formula & case & functional & remark & result \\
\hline
monoclinic Hf$_{0.5}$Zr$_{0.5}$O$_2$, space group P21/c & Hf$_{16}$Zr$_{16}$O$_{64}$ SQS supercell, one configuration, matched to the polar phase's (111) plane at +1% biaxial strain, own lowest-energy orientation & DFT-LDA & not checked against measurements & energy relative to the polar orthorhombic Pca2_1 film 20.7 meV per formula unit \\
amorphous In-Ga-Zn-O (In:Ga:Zn = 4:1:1) & O atom (bonded to 3 In and 1 Ga; 2.73 Å from the defect) at an O vacancy (charge 0; the missing O was bonded to 3 In and 1 Ga; nearest metals Ga at 1.5 Å, In at 1.8 Å, In at 2.3 Å, In at 2.8 Å and In at 3.8 Å) & LAK on r2SCAN geometries & such values missed their lab check; a learned potential made the glass; the sign means little, as η is near 1 & ¹⁷O QCC (C_Q) -2.84 MHz \\
a-SiO$_2$ surface, OH coverage 4.1 nm⁻² & reaction O-H* + (O)2SiH(NMe2)* → (O)3SiH* + HNMe2 (later ligand exchange; following O-H* + SiH(NMe2)3 → O-SiH(NMe2)2* + HNMe2 and then O-H* + O-SiH(NMe2)2* → (O)2SiH(NMe2)* + HNMe2; the grafted Si is bonded to two O of the surface), slab model with a 1.45 nm² lateral cell & ωB97M-V//r2SCAN+rVV10 & not checked against measurements; may be largely strain; one patch of a glass that a learned potential made & reaction energy with products at infinite separation 1.77 eV; pre-desorption reaction energy (to adsorbed products) 0.19 eV; desorption energy of the gaseous product 1.58 eV \\
pristine Ru(0001) compared to a-SiO$_2$ with a surface OH density of 4.1 per nm² & initial uptake of tricarbonyl(trimethylenemethane)ruthenium after the inhibitor aniline (100 Pa; a layer with a one-molecule gap in each cell wherever it stays), precursor pressure at the surface 10 Pa & transition-state theory on optB88-vdW//r2SCAN+rVV10 (no better than guessing on published processes) & r2SCAN+rVV10 missed its lab check on sticking probabilities; first steps on ideal surfaces, not a film's selectivity; one patch of a glass that a learned potential made; the reference surface relaxed to a lower form; the slab has a lower form; this approach missed its lab check on selectivity; uptake on Ru(0001) may be too high & log10 of the ratio of the uptake rate on Ru(0001) to that on SiO$_2$ at 150 °C 4.6 \\
ZrO$_2$ (polar orthorhombic Pca2₁) doped with Mg on 3.12% of the cation sublattice and charge-balanced by vacancies on 1.56% of O sites & (111) thin film, in-plane biaxial strain -2%, one Zr$_{31}$MgO$_{63}$ quasirandom supercell, homogeneous ferroelectric switching with the path passing through the tetragonal polymorph & r2SCAN+rVV10 & not checked against measurements; probably an upper bound & energy barrier for polarization reversal 26.6 meV per formula unit \\
SiH$_3$Cl adsorbed on Ru(0001)-(2×2)-O with 0.25 ML O in hcp hollows & coverage 0.99 per nm², reacted: split into SiHCl (on O and Ru) and 2 × H (on Ru), 2 Si-H bonds opened & rev-vdW-DF2 & not checked against measurements; other products may be lower & reactive adsorption energy from the gas (negative if exothermic) -2.49 eV \\
a free-standing (010) film of 8 cation layers cut from monoclinic (P21/c) HfO2 & bare & r2SCAN+rVV10 & not checked against measurements & magnitude of the in-plane relative cation–anion displacement in the middle of the slab 0.032 angstrom; magnitude of the relative cation–anion displacement along the surface normal in the middle of the slab 0.000 angstrom \\
amorphous InGaZnO4 of low density (5.24 g/cm³) & Ga atom (bonded to 4 O; 3.42 Å from the defect) at interstitial H (charge -1; as H on metal; nearest metals Ga at 1.6 Å, In at 2.7 Å, Ga at 2.7 Å, Ga at 2.9 Å and Zn at 2.9 Å) & LAK on r2SCAN geometries & such values missed their lab check; a learned potential made the glass; usually not the lowest form at this charge & quadrupole interaction constant C_Q of the ⁷¹Ga nucleus -7.4 MHz \\
C$_2$H$_6$/β-Mo$_2$N(001) (mixed Mo/N termination) & - & rev-vdW-DF2 & this method missed its lab check & E$_{ad}$ (negative = bound) -0.33 eV; E$_{form}$ using CH$_4$ gas and H$_2$ gas as references 0.38 eV \\
oxygen vacancy (V_O) in amorphous gallium zinc oxide with Ga:Zn = 1:5 & 150-atom supercell, sample 3 & r2SCAN meta-GGA & a learned potential made the glass; not checked against measurements; the RPA puts such levels lower in energy & depth of the thermodynamic transition level ε(+2/0) below the CBM, using the most stable site for each charge 0.02 eV \\
α-AlF$_3$(01-12) at its fivefold-coordinated site & reaction Al* + 3 F* + SiCl4(g) → Al vacancy + AlF2Cl(g) + SiFCl3(g) at a top Al atom (originally bonded to 5 F), periodic surface cell, 1.92 nm² in area & HSE06-D3(BJ)//r2SCAN+rVV10 & r2SCAN+rVV10 missed its lab check on which materials etch & overall energy of reaction per atom etched 4.95 eV \\
single W adatom supported on a MoTe$_2$ monolayer sheet & - & HSE06//r2SCAN+rVV10 & the same calculation in r2SCAN+rVV10 missed its lab check on barriers; the adatom is metastable, as it's lower once it enters or rearranges the surface; it may sink or react before it hops & minimum activation energy for surface diffusion by hopping 0.309 eV \\
O-site N in amorphous In-Ga mixed oxide ([In]:[Ga] = 1:2) & E$_F$ = E$_C$, relative to ½N$_2$ and ½O$_2$, O site bonded in the pristine host to Ga at 1.93, 1.95 and 1.97 Å and In at 2.15 Å & HISS & a learned potential made the glass; not checked against measurements, and a related check on crystals missed; one site in one model; may include the glass's own relaxation & energy of formation for charge state -1 3.93 eV \\
regular Ga-O bonding site near the all-amorphous interface of Al$_2$O$_3$ on In$_3$GaZn$_2$O$_8$ & 0.4 Å into the amorphous Al2O3 from interface 1, total charge 0, reaction: Ga-O + NH3 → Ga-NH2 + H-O & r2SCAN meta-GGA & one path at one site in one model; the products have a lower arrangement; not checked against measurements & reaction energy 1.50 eV \\
the gas-phase dissociative ionization e⁻ + C7F8 → C6F5⁺ + CF3 + 2 e⁻ & parent molecule: octafluorotoluene & B2GP-PLYP-D3(BJ)//ωB97X-D3(BJ) & this method's mean absolute error is over its lab check's limit; a ground state's spin is unsure & thermochemical threshold E$_{th}$(0 K) 14.27 eV \\
tetragonal (P42/nmc) ZrO2 with Er on 6.25% of the cation sites and compensating vacancies on 1.56% of the O sites & stress-free, one quasi-random Zr30Er2O63 cell & r2SCAN meta-GGA & not checked against measurements & smallest pseudocubic lattice constant 5.107 angstrom; b$_{pc}$ (a$_{pc}$ ≤ b$_{pc}$ ≤ c$_{pc}$) 5.113 angstrom; longest pseudocubic lattice parameter 5.205 angstrom \\
slab of hexagonal wurtzite Al$_{0.75}$Sc$_{0.25}$N(0001) in contact on both sides with the (0001) surface of short-circuited hafnium electrodes & 8 cation planes across the film, ordered cation sublattice with zigzag chains of the minority species, film's in-plane lattice imposed on hcp Hf, no domain walls & PBEsol on r2SCAN+rVV10 geometries & not checked against measurements; an interface reacted & normal component of the electric field within the film (negative if directed against the polarisation) 4.1 MV/cm \\
cubic O$_3$SrTi & $\mathrm{Ni_{Sr}}$ & DD-RSH-CAM & - & nearest-neighbor Ni-O distance (charge state +2) 2.04 angstrom; displacement of Ni from the lattice site in charge state +2 0.95 angstrom; nearest-neighbor Ni-O distance (charge state +1) 2.00 angstrom; displacement of Ni from the lattice site in charge state +1 1.01 angstrom; nearest-neighbor Ni-O distance (charge state 0) 1.97 angstrom; displacement of Ni from the lattice site in charge state 0 1.16 angstrom \\
C-doped Σ3 (111)[1-10] symmetric tilt grain boundary in bcc Mo & most energetically favourable site, 1 impurity atom per 0.69 nm² & r2SCAN meta-GGA & - & distance from the C solute to the nearest Mo atom 2.11 angstrom; Bader charge of solute C -1.49 e; carbon solute atomic volume from Voronoi analysis 10.4 Å3 \\
single W adatom on Zn(1 ML, pseudomorphic)/Cu(111) & - & r2SCAN+rVV10 & functionals disagree on its spin; the added element's arrangement is assumed & nearest-neighbor Zn distance at the saddle point of the minimum-barrier hop 2.55 angstrom; height above the topmost atom of the clean surface at the saddle point of the lowest-barrier hop 1.89 angstrom; Bader charge at the saddle point for the most favorable hop 0.10 e; absolute value of the Hirshfeld-projected spin moment on the adatom, easiest-hop TS 3.57 μB \\
antiparallel bilayer of SnS2 on H-MoTe2 midway between AbA BaC and AbA CbA stacking & atomic planes listed from the bottom, A/B/C for anions, layers strained to share one in-plane unit cell & r2SCAN+rVV10 & not checked against measurements & stacking energy relative to AbA BaC 22.89 meV per unit cell; perpendicular distance between facing atomic planes of neighbouring layers 3.423 angstrom; electrostatic potential step Δφ across the slab (vacuum above minus below) -80.5 mV \\
gas-phase dissociation InMe(OH)2⁻ → In(OH)2⁻ + CH3 & - & ωB97M-V//ωB97X-D3(BJ) & not checked against measurements & reaction energy for dissociation at 0 K 1.05 eV \\
amorphous Si$_3$N$_4$ surface with 4.3 NH$_2$ nm⁻² and 4.3 NH nm⁻² & tetrakis(ethylmethylamido)hafnium adsorbed on a full inhibitor layer of acetic acid (bound by AcOH + NH2* → C2H3O2* + NH3; 4.3 per nm²), less one molecule per cell,, 1.16 nm² supercell, gas pressure 10 Pa & transition-state theory on rev-vdW-DF2//r2SCAN+rVV10 & not checked against measurements; crowded by its periodic images; one patch of a glass that a learned potential made; the slab has a lower form; with estimated vibrations & base-10 logarithm of the equilibrium fractional coverage of the intact adsorbate at 250 °C, without reactions -8.9 \\
single Y adatom on a free-standing pristine InSe monolayer & - & RPBE on r2SCAN+rVV10 geometries & not checked against measurements; a lower state that displaces an atom of the sheet isn't counted & penetration barrier through the sheet from the most stable site 2.60 eV \\